Simulation summary

## rhombohedral ordered Al0.5In0.5N (space group R-3m, no. 166)
PET-OMat-S+D3(BJ) (machine-learned potential) results
formation energy from the elements: -0.50 eV per atom

## trigonal Cd2BaSb2 (space group P-3m1, no. 164)
PBEsol results
formation energy from the elements: -0.54 eV per atom